Simulation summary

TaN in P-62m, O trapped at a vacancy of N, O next to 5 Ta, including the vacancy's formation, O taken from H2O with release of H2, removed N referred to the pure element
functional: r2SCAN
remark: not checked against measurements
solution energy (without zero-point energy): 1.86 eV
solution energy (with zero-point energy): 1.65 eV

Si(001)-(2×1):H surface (termination intact outside the sites involved), band of the C-H stretch of CH bonded to C and Si (2 modes per cell) at the reacting site after the step C2H2(g) → C2H2* (at the two atoms of one dimer (bare Si and bare Si)), 2.4 nm² cell
functional: rev-vdW-DF2
remark: the product may have lower forms
mean length of the stretching bonds: 1.099 Å